| Crystal | Symmetry | System | Theory | Spin density integrated over the atom's Voronoi cell [electrons] |
|---|---|---|---|---|
| monoclinic hafnia | - | S–S complex (S_O–S_O), charge -1, spin 1/2, on the O site with 3 Hf at a mean 2.08 Å and the O site with 3 Hf at a mean 2.08 Å, about C1 symmetry, nucleus: Hf with 7 O at 2.04 to 2.28 Å, 3.35 Å from the atom with the most spin | PBEsol on HSE06 geometries | 0.064 |
| wurtzite AlN | P63mc | Mg on Al's site next to a vacancy of N, charge -1, spin 1/2, about Cs symmetry, nucleus: Al with 3 N at 1.90 Å, with the most spin | PBEsol on HSE06 geometries | 0.250 |